Calculations on the gas-phase reaction Ru(chd)(CO)3 → Ru(chd)(CO)2 + CO (chd: 1,3-cyclohexadiene) with a collision-limit estimate on ωB97M(2)//PBE0-D3(BJ) with Lindemann falloff (remark: not checked against measurements) yield a log10 of an upper bound on the rate constant in s⁻¹ (300 °C, in 100 Pa of N2) of 2.7.
Calculations on the gas-phase reaction Ni(dmap)2 → Ni(dmap) + dmap (dmap: 1-dimethylamino-2-propoxide) with a collision-limit estimate on PBE0-D3(BJ) with Lindemann falloff (remark: not checked against measurements; a ground state's spin is unsure) yield a log10 of an upper bound on the rate constant in s⁻¹ (300 °C, in 100 Pa of N2) of -14.9.
With a collision-limit estimate on r²SCAN-D4//PBE0-D3(BJ) with Lindemann falloff, we obtain for the gas-phase reaction Ru(CH3)Cp(CO)2 → Ru(CH3)Cp(CO) + CO (remark: not checked against measurements) a log10 of an upper bound on the rate constant in s⁻¹ (300 °C, in 100 Pa of N2) of -2.6.
Calculations on the gas-phase reaction Al(C2H5)2(EtCp) → Al(C2H5)2(CH3) + cyclo[C(CH2)CHCHCHCH] with transition-state theory on r²SCAN-D4//PBE0-D3(BJ) with Lindemann falloff (remark: the same calculation in ωB97M-V missed its lab check on main-group rates; a bond opens before this saddle, over an unknown barrier) yield a log10 of an upper bound on the rate constant in s⁻¹ (300 °C, in 100 Pa of N2) of -2.6.
Calculations on the gas-phase reaction Al(C2H5)2(CH3O) → Al(C2H5)(CH3O)(CH2) + CH3 with a collision-limit estimate on PBE0-D3(BJ) with Lindemann falloff (remark: not checked against measurements) yield a log10 of an upper bound on the rate constant in s⁻¹ (300 °C, in 100 Pa of N2) of -12.0.
Calculations on the gas-phase reaction Ru(cymene)(chd) → Ru(cyclo[C(CH3)CHCHC(CHCH3)CHCH])(chd) + CH3 (chd: 1,3-cyclohexadiene, cymene: p-cymene) with a collision-limit estimate on PBE0-D3(BJ) with Lindemann falloff (remark: not checked against measurements) yield a log10 of an upper bound on the rate constant in s⁻¹ (300 °C, in 100 Pa of N2) of -9.2.
Calculations on the gas-phase reaction WOI2 → WI2 + O with a collision-limit estimate on ωB97M-V//PBE0-D3(BJ) with Lindemann falloff (remark: not checked against measurements) yield a log10 of an upper bound on the rate constant in s⁻¹ (300 °C, in 100 Pa of N2) of -50.6.
With a collision-limit estimate on r²SCAN-D4//PBE0-D3(BJ) with Lindemann falloff, we obtain for the gas-phase reaction MoO2F2 → MoO2F + F (remark: not checked against measurements) a log10 of an upper bound on the rate constant in s⁻¹ (300 °C, in 100 Pa of N2) of -34.3.
Calculations on the gas-phase reaction CH3C(CH2)CH3 → CH3CCH2 + CH3 with a collision-limit estimate on CCSD(T)//PBE0-D3(BJ) with Lindemann falloff (remark: not checked against measurements) yield a log10 of an upper bound on the rate constant in s⁻¹ (300 °C, in 100 Pa of N2) of -18.2.
With a collision-limit estimate on CCSD(T)//PBE0-D3(BJ) with Lindemann falloff, we obtain for the gas-phase reaction Zn(C2H5)Br → Zn(C2H5) + Br (remark: not checked against measurements) a log10 of an upper bound on the rate constant in s⁻¹ (300 °C, in 100 Pa of N2) of -20.2.
Calculations on the gas-phase reaction Ru(CH2CHCH2)2(cod) → Ru(CH2CHCH2)2 + cod (cod: 1,5-cyclooctadiene) with a collision-limit estimate on PBE0-D3(BJ) with Lindemann falloff (remark: not checked against measurements; a ground state's spin is unsure) yield a log10 of an upper bound on the rate constant in s⁻¹ (300 °C, in 100 Pa of N2) of 0.6.
With a collision-limit estimate on ωB97M(2)//PBE0-D3(BJ) with Lindemann falloff, we obtain for the gas-phase reaction ScCp2Cl → ScCpCl + Cp (remark: not checked against measurements) a log10 of an upper bound on the rate constant in s⁻¹ (300 °C, in 100 Pa of N2) of -18.1.